compound  system  method  remark  shortest distance from the molecule's O to the surface's Cu [Å]  height of the precursor's Ru above the undisturbed layer's top heavy atom [Å]  net Bader charge of the adsorbed molecule [e]
clean Cu(111) surface  tricarbonyl(trimethylenemethane)ruthenium adsorbed on a full inhibitor layer of 1,2,4-triazole (bound by triazole → C2H2N3* + ½ H2; 5.4 per nm²), less one molecule per cell,, 1.48 nm² cell  r²SCAN+rVV10  the inhibitors move aside, over an unknown barrier  3.25  2.1  -0.01